Simulation summary

r²SCAN+rVV10 gives KGdMgSe3 (Cmcm) an average Bader charge of K of 0.83 e, an average Bader charge of Gd of 1.86 e, an average Bader charge of Mg of 1.63 e and an average Bader charge of Se of -1.44 e.
r2SCAN predicts that KCa7Si3O12F3 (P31c) has an average Bader charge of K of 0.84 e, an average Bader charge of Ca of 1.63 e, an average Bader charge of Si of 3.29 e, an average Bader charge of O of -1.63 e and an average Bader charge of F of -0.85 e.
r2SCAN predicts that Sr5NpN5 (C2) has an average Bader charge of Sr of 1.35 e, an average Bader charge of Np of 2.23 e and an average Bader charge of N of -1.72 e.
r2SCAN gives Ca2Rh3AuSn4 (P-4m2) an average Bader charge of Ca of 1.46 e, an average Bader charge of Rh of -1.03 e, an average Bader charge of Au of -0.93 e and an average Bader charge of Sn of 0.28 e.